Calculated properties

InSc₃N₄ (space group Pm3̄m)
functional: MACE-MPA-0 (machine-learned potential)
G_H: 141.6 GPa
Young's modulus E in the Hill approximation: 340.3 GPa
c11: 361.5 GPa
c12: 104.4 GPa
c44: 151.0 GPa
Poisson's ratio from the Hill-averaged bulk and shear moduli: 0.202

ScN (space group P6₃mc), lattice fixed to that of InN
functional: PET-OMat-S (machine-learned potential)
G_H: 51.81 GPa
Young's modulus E in the Hill approximation: 131.9 GPa
c11: 181.8 GPa
c12: 79.08 GPa
c13: 63.69 GPa
c33: 120.0 GPa

PdPtGeSi (space group Pm)
functional: PET-OMAD-S (machine-learned potential)
G_H: 54.98 GPa
Young's modulus E in the Hill approximation: 147.9 GPa

VHfN₂ (space group P4/mmm)
functional: SevenNet-l3i5 (machine-learned potential)
G_H: 84.11 GPa
Young's modulus E in the Hill approximation: 229.8 GPa
c11: 412.1 GPa
c12: 249.8 GPa
c13: 180.0 GPa
c33: 528.7 GPa

InGaAl2Sb4 (space group P-4m2)
functional: PBE
G_H: 26.09 GPa
Young's modulus E in the Hill approximation: 65.50 GPa
c11: 84.16 GPa
c12: 17.55 GPa
c13: 32.33 GPa

K2TaPO6 (space group Fm-3m)
functional: PET-OMAD-S (machine-learned potential)
G_H: 154.2 GPa
Young's modulus E in the Hill approximation: 372.6 GPa
c11: 415.1 GPa
c12: 111.7 GPa
c44: 155.8 GPa
Poisson's ratio from the Hill-averaged bulk and shear moduli: 0.208

SnSi₃ (space group R3m), lattice fixed to that of GeSi₃
functional: GFN1-xTB (tight binding)
G_H: 16.46 GPa
Young's modulus E in the Hill approximation: 46.93 GPa
c11: 142.9 GPa
c12: 90.47 GPa
c13: 76.65 GPa
c33: 171.3 GPa

Sn2Ge3Si3 (space group Cm)
functional: PET-OMat-S (machine-learned potential)
G_H: 36.05 GPa
Young's modulus E in the Hill approximation: 89.22 GPa
Poisson's ratio from the Hill-averaged bulk and shear moduli: 0.238
Vickers hardness (empirical model): 5.443 GPa
polycrystalline longitudinal sound velocity: 4.857 km s⁻¹
transverse sound velocity v_t of the polycrystalline aggregate: 2.849 km s⁻¹